Calculations on the recoil ejection of NH from the surface of β-Si3N4(0001) with 6.0 NH2 and 6.0 NH per nm² (kick along the outward normal to the group NH as a whole, which has 2 N-Si bonds to the surface and whose N lies 2.35 Å below the highest atom, 1.50 nm² cell at 0 K, one trajectory after a recoil of 11.26 eV) with r2SCAN molecular dynamics yield a max atomic displacement (slab atoms, at the time of NH escape) of 1.33 Å. With r2SCAN molecular dynamics, we obtain for the recoil ejection of O(CH3) from the surface of α-cristobalite SiO2(101) with 4.9 OCH3 per nm² (7.224 eV of recoil energy imparted along the outward normal to the entire O(CH₃) moiety, attached via 1 O–Si bond with its O lying 1.83 Å beneath the topmost atom, 1.63 nm² simulation cell, 0 K, single run) a max atomic displacement (slab atoms, at the time of O(CH₃) escape) of 0.65 Å. Calculations on the recoil ejection of AlF from the surface of fluorinated α-Al2O3(1-102), with 8.2 terminal F and 8.2 bridging F per nm² (kick along the outward normal to the group AlF as a whole with ligands that it shared with its neighbours, which has 5 Al-O and 2 F-Al bonds to the surface and whose Al lies 3.19 Å below the highest atom, 1.22 nm² cell at 0 K, one trajectory after a recoil of 21.16 eV) with r2SCAN molecular dynamics yield a max atomic displacement (slab atoms, at the time of AlF₃ escape) of 1.60 Å. Calculations on the recoil ejection of OH from the surface of aminated monoclinic HfO2(001), with 3.8 bridging NH2 and 3.8 bridging OH per nm² (single trajectory, recoil energy 8.422 eV, whole OH group kicked along the outward surface normal, 2 O–Hf bonds to the surface, group's O atom 1.69 Å below the topmost atom, 1.06 nm² cell, 0 K) with r2SCAN molecular dynamics yield a max atomic displacement (slab atoms, at the time of OH escape) of 0.93 Å.